Calculated properties

We ran r2SCAN+rVV10 on cubic BaO(100) on a cubic BP(100) substrate and found that its shortest interatomic distance across the interface is 1.35 Å and its interfacial dipole shift is -3.40 eV.